DFT results

Formula  Space group  Case  Theory  Remark  Surface energy [J/m^2]
TlYTe4  I4/mcm  (001) surface  r2SCAN  -  0.1
(10-13)-oriented Nb9Ge2Sb surface  P-3c1, trigonal  -  r2SCAN  -  2.1
(210)-oriented SOF2 surface  P2_1, monoclinic  -  r2SCAN+rVV10  -  0.2
La2Mn3Cu9P7  P-6  (21-31) surface  r2SCAN  -  1.0
W3Mo  Pm-3n  (210) surface  r2SCAN+rVV10  -  3.9
(211)-oriented LaO surface  Fm-3m, cubic  -  PBEsol  -  1.2
(0001)-oriented KY2AgO4 surface  P-3m1, trigonal  -  r2SCAN  may be polar  1.9
(21-30)-oriented ordered Sn0.5Si0.5 surface  P6_3mc, hexagonal  -  r2SCAN  -  0.9
(012)-oriented PdPtSe2 surface  Pmmm, orthorhombic  -  r2SCAN  -  0.7
(10-1)-oriented Na4Ba3Ge2N6 surface  C2/m, monoclinic  -  r2SCAN  -  0.6
(211)-oriented CF4 surface  I-43m, cubic  -  r2SCAN+rVV10  -  0.1
Rb2WO3(TeO3)  P2_13, cubic  (100) surface  r2SCAN  -  0.4
(001)-oriented NaMgPb surface  P4/nmm, tetragonal  -  r2SCAN  -  0.2
(100)-oriented RhTiSbO6 surface  P4_2nm, tetragonal  -  r2SCAN  -  1.4
zinc-blende CuCl  F-43m  (331) surface  r2SCAN+rVV10  perhaps lowered by a distortion  0.2
SrTiPd2Bi2  I-42d  (001) surface  r2SCAN  may be polar  0.8
(01-12)-oriented NbW3 surface  R-3m, rhombohedral  -  r2SCAN  -  3.6
(110)-oriented Zn3TeS2 surface  Cmc2_1, orthorhombic  -  r2SCAN+rVV10  -  0.5
(10-17)-oriented CdSnI6 surface  R3, rhombohedral  -  r2SCAN+rVV10  may be polar  0.2
Zn2AuGaTe4  I-42m  (101) surface  r2SCAN  -  0.3
(101)-oriented Sr2AgHg2V3O12 surface  I4_1/acd, tetragonal  -  r2SCAN  perhaps lowered by a distortion  0.8
(001)-oriented CoSbSe surface  Pbca, orthorhombic  without spin polarization  r2SCAN  -  0.7
(13-2)-oriented Ta6O surface  C2/c, monoclinic  -  r2SCAN  -  2.3
(001)-oriented SrLaNiO4 surface  I4mm, tetragonal  -  r2SCAN  -  0.9